First-principles data

formula & symmetry & method & energy of formation [eV per atom] & observed \\
\hline
Cd15PbGe8Si8P32 & P1 & r²SCANh & -0.20 & - \\
Au$_{7}$Zn intermetallic & I4/mmm & r2SCAN & -0.07 & - \\
Ca7La16BeSn8O48 & P1 & HSE06 & -2.90 & - \\
NiBaAs$_{2}$O$_{7}$ & P-1 & r²SCAN+U & -1.90 & - \\
ThBi$_{25}$Pb$_{2}$AsSe$_{27}$ & Cm & r²SCAN+rVV10 & -0.41 & - \\
Ba$_{4}$Ge$_{3}$O$_{10}$ & C2/c & r2SCAN & -2.54 & - \\
low-temperature orthorhombic NiLa$_{2}$O$_{4}$ & - & r²SCAN+U & -3.04 & - \\
ordered Sn$_{0.5}$Ge$_{0.5}$F$_{4}$ & C2/m & r²SCAN+rVV10 & -2.61 & - \\
TiSr$_{2}$GeO$_{6}$ & Fm-3m & r2SCAN & -2.98 & - \\
rock-salt germanium(II) sulfide & Fm-3m & r²SCAN+rVV10 & -0.18 & GeS (Pnma): formation enthalpy -69 kJ/mol (298 K) \\
Lu5Ta2N5 & I4/mmm & r2SCAN & -1.65 & - \\
ordered In$_{0.75}$Al$_{0.25}$As & Amm2 & HSE06 & -0.40 & - \\